Computed values

Within r²SCAN, Ti at the Σ5 (001) twist grain boundary in fcc Cu (one solute atom per 0.64 nm²) (remark: this method missed its lab check) is found to have a solute binding energy at the most stable site relative to a substitutional site in bulk Cu, negative if bound of -0.30 eV.